Calculated properties

Ti3S3Se2Te (R3), on the lattice of Hf3S3Se2Te by HSE06+D3(BJ) => computed band-gap energy 0.69 eV
CsPbInCl6 (P312) by DFT (LDA) => computed band-gap energy 3.19 eV
AlBP2 (P-4m2), +1% biaxial strain in (001), no Poisson relaxation by DFT-HSE06 => computed band-gap energy 1.53 eV
Be2SnPbSb4 (I-4) by DFT-HSE06 => computed band-gap energy 0.00 eV
InGaSeS (Pm) by DFT-HSE06 (remark: doubtful: the cell may not be fully relaxed) => computed band-gap energy 1.29 eV
Ta2Pd (P4/nmm) by rMS-RPBEl => computed band-gap energy 0.00 eV
TaVGe (I4/mmm) by DFT-HSE06 => computed band-gap energy 0.00 eV
Mg4NbVAs6 (Cm) by DFT-HSE06 => computed band-gap energy 0.00 eV
Hf2ZnN (P63/mmc) by HSE12s => computed band-gap energy 0.00 eV
RbNaZn2Sb2 (P-3m1), in the unit cell of RbNaZn2As2 by DFT-PBEsol => computed band-gap energy 0.23 eV
HgZn3SSe3 (P3m1) by DSH => computed band-gap energy 1.56 eV
MgCdHg2S4 (Pm) by DFT-r2SCAN => computed band-gap energy 1.13 eV
NbSe2 (P6_3/mmc) by rev-vdW-DF2 => computed band-gap energy 0.00 eV [experiment: band gap 0 eV (2H, a metal, no gap)]
Mg2ZnTe3 (P63/mcm) by WC => computed band-gap energy 0.85 eV
In3AsS3 (Cm) by DFT-HSE06 => computed band-gap energy 1.15 eV
graphite (C) (P63/mmc) by BEEF-vdW (remark: doubtful: it relaxed to a cell whose proportions differ from the given one's by over 8%) => computed band-gap energy 0.00 eV [experiment: band gap 0.0 eV (graphite, 0 K)]
CaRuNiGa2 (I-4m2) by PBEsol+DMFT => computed band-gap energy 0.00 eV
VNi (P2_1/m), -1.6% uniaxial deformation along [010] by OFR2 => computed band-gap energy 0.00 eV
Ga3ScO6 (R-3) by PBE0 => computed band-gap energy 5.13 eV
Ni6SiAs (P4/mmm), in the unit cell of Ni6SiSb by optB86b-vdW => computed band-gap energy 0.00 eV
Ca3Ta2O8 (R-3m) by DFT-PBEsol => computed band-gap energy 4.08 eV
Ge2Si (P3m1), -2.25% biaxial strain in the (0001) plane by HLE17 => computed band-gap energy 0.84 eV
Zr4RuCu (Cmmm), (100) plane strained biaxially by +0.5% by HISS => computed band-gap energy 0.00 eV
ZnCdGa4O8 (C2/m), +1.2% shear strain between [001] and [010] by DFT-HSE06 => computed band-gap energy 2.72 eV
WNbMo3 (R3m) by DFT-HSE06 => computed band-gap energy 0.00 eV
Ge7Si5C2 (R3m) by optPBE-vdW => computed band-gap energy 0.00 eV
ZnH2CdO2Cl2 (P3m1) by DD-RSH-CAM => computed band-gap energy 5.83 eV
SnPb2CGe2 (I-4m2), +1.8% shear strain between [001] and [110] by DFT-r2SCAN => computed band-gap energy 0.00 eV
Zr3CuAu2Ga3Sn3 (P-1), -1% biaxial strain in the (010) plane by DFT-HSE06 => computed band-gap energy 0.00 eV
Ge2SeTe (R-3m) by r²SCAN0 => computed band-gap energy 0.95 eV
Cd5SSeTe3 (Cm) by HISS => computed band-gap energy 1.55 eV
Ti6HfNb2In3 (Cmmm), -2.4% biaxial strain in the (001) plane by DFT-HSE06 => computed band-gap energy 0.00 eV